DFT results

Formula  Symmetry  System  Theory  Surface energy [J/m2]
MgHf3B8  Pmmm  (012) surface  r2SCAN  2.93
Ge₇Se  C2/m  (100) slab  r2SCAN  0.15
sodium sulfite  P3̄  (101̄2) slab  r2SCAN+rVV10  0.55
MgAl₂Si₂  P3̄m1  (011̄1) slab  r2SCAN  0.71